DFT results

Task: estimate the r2SCAN result for an O atom (bonded to 1 In, 2 Ga and 1 Zn; 3.37 Å from the defect) at an O vacancy (charge +2; the missing O was bonded to 1 Ga and 2 Zn; nearest metals Ga at 2.0 Å, Ga at 3.0 Å, Zn at 3.0 Å, Zn at 3.0 Å and Ga at 3.1 Å) in amorphous InGaZnO4 (cooled at 270 K/ps) (remark: not checked against measurements; a learned potential made the glass; includes a lasting rearrangement of the glass; without the cell's charged background, about 0.2 eV higher per unit of positive charge; with the core hole its sign may differ).
Answer: initial-state O 1s binding-energy shift (relative to its element's mean in the defect-free film) 0.95 eV and initial-state O 1s binding-energy shift (relative to the same atom without the defect) 0.25 eV